Q: What does r2SCAN meta-GGA give for the (110) facet of Hf3Ga2Sb in Pbcm (outermost layer Sb, subsurface Hf)?
A: The work function is 4.13 eV.

Task: estimate the HSE06 hybrid DFT result for aluminum replacing tin in SrSnF6 in Fm-3m (remark: further charges may be stable).
Answer: transition level above valence band (0/-1) 2.30 eV and transition level below conduction band (0/-1) 5.79 eV

Task: estimate the HSE06 hybrid DFT result for O vacancy in cubic Sc2O3 in Ia-3.
Answer: transition level above valence band (+2/+1) 3.40 eV, transition level below conduction band (+2/+1) 2.31 eV, transition level above valence band (+1/0) 4.20 eV, transition level below conduction band (+1/0) 1.51 eV, transition level above valence band (0/-1) 5.46 eV and transition level below conduction band (0/-1) 0.26 eV

Q: What does r2SCAN with HSE06 band edges give for aluminum replacing silicon in CaMgSi2O6 in C2/c (under the most favorable growth conditions for the defect)?
A: The formation energy with Fermi level in mid gap is 0.81 eV.